First-principles data

formula & case & functional & remark & ICOHP_avg of unbroken back bonds to Ge and Si (pre-modification, surface Si that bonds to 1 added O) [eV] & average ICOHP of intact back bonds to Ge and Si after modification, for surface Si bonded to 1 added O [eV] \\
\hline
H-passivated Si$_{0.5}$Ge$_{0.5}$(100)-2×1 (1 H/dimer atom) at an added O coverage of 0.8 atoms nm⁻² & 1.23 nm^2 surface supercell & r2SCAN+rVV10 & a rebuilt layer, which a real surface needn't reach; from a provisional projection; one random arrangement of the alloy & -5.30 & -5.45 \\